DFT results

rVV10 predicts that orthorhombic ordered W0.5Mo0.5Te2 in Pmmn has a bulk modulus of 40 GPa.

PET-OMat-S (machine-learned potential) predicts that orthorhombic ordered Mg0.5Zn0.5Te0.25Se0.75 in Fmm2 has a bulk modulus of 46 GPa.

DFT (PBEsol) predicts that cubic Ni2AuSn in Fm-3m has a bulk modulus of 173 GPa.

PET-MAD-S 1.6 (machine-learned potential) gives monoclinic HfTaVC3 in C2/c a bulk modulus of 240 GPa.

SevenNet-0 (machine-learned potential) predicts that Sn7Si5 in Cm has a bulk modulus of 49 GPa.

SevenNet-0 (machine-learned potential) predicts that tetragonal ordered Sr0.5Ca0.5CrO2 in I4/mmm (remark: not the ground state) has a bulk modulus of 92 GPa.

PET-OMAD-S+D3(BJ) (machine-learned potential) gives CuAu-ordered GaAs0.5Sb0.5 a bulk modulus of 62 GPa.

DFT-LDA gives trigonal Sn2CGe in P3m1 a bulk modulus of 81 GPa.

DFT (PBEsol) gives rhombohedral Cs2FCl in R-3m a bulk modulus of 19 GPa.

GFN1-xTB (tight binding) predicts that trigonal SnGeSi4 in P3m1 has a bulk modulus of 72 GPa.

MACE-MPA-0 (machine-learned potential) predicts that cubic HfCoSi in F-43m has a bulk modulus of 185 GPa.

MACE-MPA-0+D3(BJ) (machine-learned potential) gives InAlO3 in R-3 a bulk modulus of 197 GPa.

r2SCAN meta-GGA gives double perovskite cesium silver indium bromide in Fm-3m a bulk modulus of 26 GPa.

PET-MAD-S 1.6 (machine-learned potential) gives NbSiC2 in P63mc a bulk modulus of 196 GPa.

DFT (PBE) predicts that cubic potassium bromide (KBr) in Fm-3m (with the lattice vectors of KI) has a bulk modulus of 4 GPa. Experiment gives unstrained KBr (rocksalt, Fm-3m) a bulk modulus of 14.8 GPa (293 K).

MACE-MPA-0 (machine-learned potential) gives LiCa2In in Fm-3m a bulk modulus of 25 GPa.